Calculated properties

We ran DD-PBE0 on HSE06 geometries on B replacing Si next to C replacing O in α-quartz SiO2 (space group #154) (charge -1, spin 1, about C1 symmetry, nucleus: O with 2 Si at 1.60 to 1.63 Å, 2.78 Å from the atom with the most spin) and found that its ¹⁷O isotropic hyperfine coupling constant is -13.7 MHz, its uniaxial hyperfine constant b of the oxygen-17 nucleus (A∥ = a + 2b) is -1.78 MHz, its quadrupolar coupling constant χ of oxygen-17 is -5.40 MHz and its spin-up minus spin-down electron count in the atom's Voronoi cell is 0.029 electrons.

We ran r²SCAN on HSE06 geometries on Si replacing Hf next to an O vacancy in m-HfO2 (charge +1, spin 1/2, on the O site with 3 Hf at a mean 2.08 Å, about C1 symmetry, nucleus: O with 3 Hf at 2.04 to 2.11 Å, 3.53 Å from the atom with the most spin) (remark: this charge is never the stable one; in a test radical the isotropic part was over 25% off the all-electron value) and found that its ¹⁷O isotropic hyperfine coupling constant is -16.1 MHz and its uniaxial hyperfine constant b of the oxygen-17 nucleus (A∥ = a + 2b) is -4.24 MHz.